With r2SCAN with semicore states, we obtain for an O atom (bonded to 3 Ga at 1.80 to 1.91 Å) in amorphous GaZnO_x (Ga/Zn = 5/1) (quenched structure 3, no defects) (remark: such values missed their lab check; a learned potential made the glass) a ¹⁷O QCC (C_Q) of 5.39 MHz. With PBEsol on HSE06 geometries, we obtain for Mg-site Ag (Ag_Mg) in magnesia (charge +1, spin 1, about Oh symmetry, nucleus: Mg with 6 O at 2.06 to 2.11 Å, 4.25 Å from the atom with the most spin, mean of 6 alike) a magnesium-25 quadrupole coupling constant eQV_zz/h of 0.93 MHz and a N↑ − N↓ in the atom's Voronoi cell of 0.009 electrons. With TASK on r2SCAN geometries, we obtain for diamond (Fd-3m) with B on 3.12% of the C sites (5.5×10²¹ cm⁻³) (periodic array of neutral dopants, at the undoped r2SCAN lattice, no spin-orbit coupling) (remark: not checked against measurements) a doping-induced valence band edge shift (aligned at the host cores) of 0.403 eV, a spectral weight retained by the valence band edge of 95 %, a B contribution to the valence band maximum of 5.6 %, a CBM energy of the doped crystal relative to the pristine CBM, after alignment at the host cores of 0.268 eV, a Bloch spectral weight of the CB edge of 98 % and a B-projected weight of the conduction-band edge of 2.2 %. With optB86b-vdW on r2SCAN geometries, we obtain for In migration by the vacancy mechanism in WC (space group P-6m2) (on C's site, paired with a vacancy of C) (remark: not checked against measurements) a solute–vacancy binding energy (positive = attractive) of 0.54 eV. Calculations on bond scission SiH2Cl2* → SiHCl2* + H* on Ru/Si-terminated CsCl-structure RuSi(110) bearing 3.1 coadsorbed PF3 per nm² (lateral cell area: 0.97 nm²) with harmonic transition-state theory on rev-vdW-DF2 (remark: this method missed its lab check on clean surfaces' barriers) yield a log10 kb (s⁻¹ per site, unit coverages) at 300 °C of 9.4 and a log10 γ (reaction probability per gas-phase collision with the surface, no blocking by the layer, 300 °C) of 0.0. With r2SCAN, we obtain for an O atom (bonded to 3 Ga; 3.60 Å from the defect) at interstitial H (charge +1; as a hydroxyl; nearest metals Ga at 2.3 Å, In at 2.6 Å, Ga at 2.7 Å, In at 2.9 Å and In at 2.9 Å) in amorphous InGaO_x (In/Ga = 1/5) (remark: such values missed their lab check; a learned potential made the glass) a ¹⁷O QCC (C_Q) of 6.12 MHz and an EFG asymmetry parameter η of 0.12. Calculations on an Al vacancy (V_Al) in aluminum arsenide (spin magnetic moments of 2 and 3 μB in charge states +1 and 0, respectively, metastable in charge state +1) with HISS (remark: the same atoms are lower as another defect; may be a broken-symmetry spin state; the spin is unsure) yield a mass-weighted displacement ΔQ between charge states +1 and 0 of 3.93 amu^½ Å and a largest atom displacement on changing charge state, +1/0 of 0.22 angstrom. Calculations on an O atom (bonded to 4 Ga; 3.50 Å from the defect) at an O vacancy (charge +2; the missing O was bonded to 3 Ga; nearest metals Ga at 2.4 Å, Ga at 2.5 Å, Ga at 2.7 Å, Ga at 3.1 Å and Ga at 3.7 Å) in a-Ga2O3 with LAK on r2SCAN geometries (remark: such values missed their lab check; a learned potential made the glass; includes a lasting rearrangement of the glass) yield a ¹⁷O QCC (C_Q) of 2.10 MHz.